Computed values

* CCHCHCC adsorbed on Al/Rh-terminated RhAl(110): optB88-vdW//rev-vdW-DF2 (remark: the same calculation in rev-vdW-DF2 missed its lab check) formation energy relative to CH₄(g) and H₂(g) 7.41 eV
* Ru(cyclo[C(C(CH3)2)CHCHC(CH3)CHCH]) adsorbed on Ru(10-11): optB88-vdW//rev-vdW-DF2 (remark: the same calculation in rev-vdW-DF2 missed its lab check) formation energy referenced to solid Ru and gas-phase CH₄ and H₂ 6.78 eV
* SiFI adsorbed on Si-terminated tetragonal WSi2(112): optB88-vdW//rev-vdW-DF2 (remark: the same calculation in rev-vdW-DF2 missed its lab check) formation energy referenced to gas-phase HF, SiH₄, HI and H₂ -2.75 eV
* V_N defect in the interface region of Al₂O₃ on Al₀.₂₅Ga₀.₇₅N(0001), 6.1 Å into the Al0.25Ga0.75N from interface 2, the N face, (000-1), of Al0.25Ga0.75N against Al2O3, at a site bonded to 1 Al + 3 Ga, Fermi level at the VBM of Al0.25Ga0.75N, against N2 molecules: r2SCAN meta-GGA (remark: one site in one model; not checked against measurements) formation energy (q = +3) 2.03 eV, formation energy (q = +2) 2.04 eV, formation energy (q = +1) 2.06 eV, formation energy (q = 0) 4.73 eV, formation energy (q = -1) 7.70 eV
* cyclic adsorbate cyclo[CH(O)CHCHCHCH] on a Rh(111) slab: optB88-vdW//rev-vdW-DF2 (remark: the same calculation in rev-vdW-DF2 missed its lab check) formation energy referenced to gas-phase H₂O, CH₄ and H₂ 4.82 eV
* SiClF₂ surface species on a NbSi₂(101̄2) slab with silicon termination: rev-vdW-DF2 (remark: this method missed its lab check) formation energy referenced to gas-phase HF, SiH₄, HCl and H₂ -4.07 eV
* atomic H adsorbed on Si-terminated C54-TiSi2(111): optB88-vdW//rev-vdW-DF2 (remark: the same calculation in rev-vdW-DF2 missed its lab check) E_f [reference species: H₂(g)] -0.25 eV
* O interstitial in amorphous In-Ga-Zn-O (In:Ga:Zn = 1:4:1), at a site where it rests at charge 0 as a peroxide ion, with O bonded to Ga at 1.90 Å, Zn at 2.00 Å, and O bonded to Ga at 2.00 Å, Ga at 2.18 Å, Fermi level at the conduction band minimum, against ½O2: HSE06 hybrid DFT (remark: a learned potential made the glass; not checked against measurements, and a related check on crystals missed; one site in one model) defect formation energy, q = 0 1.34 eV, defect formation energy, q = -2 -2.13 eV
* O-site Cl dopant in a-InGaZnO₄ (270 K/ps quench), on a threefold O site with Ga (1.82, 1.84 Å) and In (2.31 Å) neighbors in the defect-free host, Fermi energy at the conduction band edge, with respect to ½Cl₂ and ½O₂: HSE06 (relaxed in HSE06) (remark: a learned potential made the glass; not checked against measurements; one site in one model; may include the glass's own relaxation) defect formation energy, q = +1 2.63 eV
* CHC–NiSi(010) adsorption system (nickel/silicon surface termination, Miller indices in the b < a < c setting): r2SCAN+rVV10//rev-vdW-DF2 (remark: the same calculation in rev-vdW-DF2 missed its lab check) formation energy relative to CH₄(g) and H₂(g) 3.03 eV
* interstitial chlorine in amorphous In₂O₃, at a site where it rests at charge -1 as a chloride ion, with Cl bonded to In at 2.67 Å, In at 2.72 Å, In at 2.89 Å, In at 2.96 Å, Fermi level at the conduction band minimum, against ½Cl2: HSE06 hybrid DFT (remark: a learned potential made the glass; not checked against measurements; one site in one model) defect formation energy, q = -1 0.32 eV
* Ru(acac)2 adsorbed on Ru/Si-terminated CsCl-type RuSi(110), acac: acetylacetonate: rev-vdW-DF2 (remark: this method missed its lab check) formation energy relative to Ru(s), CH₄(g), H₂O(g) and H₂(g) 9.81 eV
* Cl on O's site in amorphous In-Zn oxide (In:Zn = 1:1), mean over sites, Fermi level at the conduction band minimum, against ½Cl2 and ½O2: HISS (remark: a learned potential made the glass; not checked against measurements; some sites trap no further electrons) defect formation energy, q = +1 1.56 eV
* C vacancy near the interface of SiO2 on 4H-SiC(11-20), 2.2 Å into the 4H-SiC from interface 2, at a site bonded to 4 Si, Fermi level at the VBM of 4H-SiC, against graphite: HSE06 hybrid DFT (remark: one site in one model; not checked against measurements) formation energy (q = -2) 8.44 eV
* SiIN(C(CH₃)(NCH₃))(CH₃) adsorbate on Si-terminated CoSi₂(111): optB88-vdW//rev-vdW-DF2 (remark: the same calculation in rev-vdW-DF2 missed its lab check) formation energy relative to CH₄(g), NH₃(g), SiH₄(g), HI(g) and H₂(g) 1.21 eV
* CH₃C(C)CH surface species on a Mo₅Si₃(110) slab with silicon termination: RPBE//rev-vdW-DF2 (remark: the same calculation in rev-vdW-DF2 missed its lab check) formation energy relative to CH₄(g) and H₂(g) 5.34 eV